We ran r2SCAN on tetragonal ZnIn2SnN4 (I-42m, No. 121) and found that its compression modulus is 144 GPa. We ran r2SCAN+rVV10 on AgCd2InS4 (Pmn21) and found that its G is 15 GPa and its E-modulus is 41 GPa. When Y6C3Te2 (C2/m) is calculated with r2SCAN, with independent particles, the film extinction coefficient at 365 nm is 1.37 and the refractive index n of the film at 365 nm is 2.73. When orthorhombic LiTaO3 (Pnma, No. 62) is calculated with r2SCAN, the magnetization M is 0.00 μB/atom. We ran r2SCAN on cubic FeCo7 (Fm-3m, No. 225) and found that its principal plasma energy ratio ħω_p,mid/ħω_p,max is 1, its solar absorptance of a flat surface is 31 %, its daylight transmittance at a film thickness of 10 nm is 22 %, its plasmonic quality factor −ε1/ε2 at 633 nm is 0.48, its 633 nm reflectivity is 65 % and its reflectance difference between polarizations at 633 nm is 0 points. When the (10-2) facet of monoclinic CdP4 (P21/c, No. 14) is calculated with r2SCAN, the specific surface energy is 0.70 J m⁻². When alpha-CdCrO4 is calculated with HSE06, the calculated band-gap energy is 3.50 eV. When tetragonal Rb2CdSiSe4 (I-42m, No. 121) is calculated with HSE06, the calculated Eg^dir is 3.43 eV.